Calculated properties

Y2NiAl4Si2 (C2/m), Pd substituting for Ni (PdNi), substitution level 1/4 | MACE-MPA-0 (machine-learned potential) | substitution energy: -0.49 eV
LiSr3IrO6 (R-3c), Ru substituting for Ir (RuIr), substitution level 1/4 | vdW-DF-cx (remark: doubtful: it includes the strain energy of another functional's geometry) | substitution energy: -0.77 eV
Mg3Cd3S2Se4 (P3m1), Br substituting for S (next to 4 Mg), 1 in 8 | LAK (remark: doubtful: it includes the strain energy of another functional's geometry) | substitution energy: 1.76 eV
K2MgC2O6 (R-3m), Ag substituting for Mg, 1 in 4 | MS-PBEl (remark: doubtful: it includes the strain energy of another functional's geometry) | substitution energy: 6.81 eV
chalcopyrite AgInTe2, Pt substituting for Ag (PtAg), substitution level 1/8 | r2SCAN meta-GGA | substitution energy: 1.01 eV
Rh4NiSi2 (R-3m), Ge substituting for Si (GeSi), substitution level 1/8 | r2SCAN meta-GGA (remark: doubtful: it includes the strain energy of another functional's geometry) | substitution energy: 0.84 eV
alpha-Mg2C3, Ta substituting for Mg (TaMg), substitution level 1/16 | r2SCAN meta-GGA | substitution energy: 2.56 eV
ordered In0.5Al0.5P (Aem2), Sn substituting for In (SnIn) (site 1 of 2), substitution level 1/8 | GGA-PBEsol (remark: doubtful) | substitution energy: 1.01 eV